* Li6 Ni1 Si3 Zn2 (Imm2): DFT (PBEsol) volume per atom 12 Å³/atom
* Al2 N1 O3 Sc1 (R3m): G0W0 from r²SCAN minimum direct gap from r²SCAN-based G₀W₀ 6.79 eV, minimum direct gap minus fundamental gap from G0W0 on top of r2SCAN 0.13 eV
* RbI3 (Pnma), temperature: 300: Boltzmann equation in r²SCAN+rVV10 orientation-averaged phonon thermal conductivity at 300 K from r²SCAN Boltzmann transport calculations 0.27 W/(m·K), lowest principal lattice thermal conductivity at 300 K from the phonon Boltzmann equation with r2SCAN force constants 0.23 W/(m·K), max/min LTC anisotropy at 300 K (DFT-r2SCAN + BTE) 1.34
* Al1 Be2 Ir1 (Fm3̄m): DFT (PBE) volume per atom 11 Å³/atom
* La1 Nb1 O4 (P2₁): r2SCAN meta-GGA net magnetization 0.0 μB/atom
* RbNbWO6 (P212121): r2SCAN meta-GGA volume per atom 19 Å³/atom
* TaSbO4 (Pna21): r2SCAN meta-GGA mass density 7.49 g cm⁻³, atomisation energy per atom 6.07 eV atom⁻¹ [experiment: density = 7.583 g/cm³ (stibiotantalite, synthetic, calculated from X-ray cell)]
* Cl1 I1 Sn1 (Pmn2₁): rev-vdW-DF2 ΔHf -0.8 eV atom⁻¹
* B1 Sc3 Sn1 (Pm3̄m): r2SCAN meta-GGA net magnetization 0.0 μB/atom
* I1 O1 Sc1 (P2₁/c): PBEsol, on the structure from r²SCAN+D4, of the electrons alone n_PBEsol 2.243, birefringence at the GGA-PBEsol level 0.266
* Li2TiS3 (Fddd): r²SCAN+rVV10 computed Kane energy parameter of the lowest vertical band-to-band transition 0.00 eV, computed blueshift of the optical absorption onset from the electronic band gap 0.34 eV
* Cs4BrF2 (R-3m): r²SCAN+rVV10, for the best-conducting or the mean polarisation interband onset energy (interband ε₂ = 1, best-conducting or average polarisation) 6.69 eV, energy of the lowest-lying plasmon mode for the most conducting or the mean polarization 1.11 eV
* Cl2 H1 K4 (R3̄m): DFT (PBE) ΔHf -1.2 eV atom⁻¹
* O4 Pb2 Th1 (P4/mmm): HSE06 hybrid DFT volume per atom 23 Å³/atom
* TaBeSi (P-6m2): a learned potential, on a structure that the potential relaxed and DFT didn't volume of the MLFF-optimized structure without DFT optimization 12.67 Å³/atom, MLIP formation energy (MLIP-relaxed structure, no DFT relaxation) -0.289 eV atom⁻¹, MLIP energy above competing phases (MLIP-relaxed structure, no DFT relaxation) 152 meV per atom
* Na2 S3 Sn1 (C2/c): r2SCAN meta-GGA total (electronic + ionic) dielectric constant 13
* Ga1 H4 Li1 (I4₁/a): r2SCAN meta-GGA mass density 2.28 g cm⁻³, formation energy ΔEcp relative to the most competing phases 46 meV per atom, atomisation energy per atom 2.41 eV atom⁻¹
* Ac2MgTe7 (Cmmm): r²SCAN+rVV10 ΔHf -1.2 eV atom⁻¹
* Br2 I1 Na1 (R3̄m): r²SCAN+rVV10 computed bandgap 1.3 eV
* O3 Sn1 Zr1 (Pnma): r²SCAN+rVV10 net magnetization 0.0 μB/atom
* Ag1 As5 Bi1 P8 Sb1 (P2₁/m): r2SCAN meta-GGA volume per atom 26 Å³/atom
* Al1 F4 Li1 (F4̄3m): PBE0 computed bandgap 10.0 eV
* ZnGa2TiN4 (P3m1): r2SCAN meta-GGA volume per atom 11 Å³/atom
* NaLaSe2 (R-3m): r2SCAN meta-GGA net magnetization 0.0 μB/atom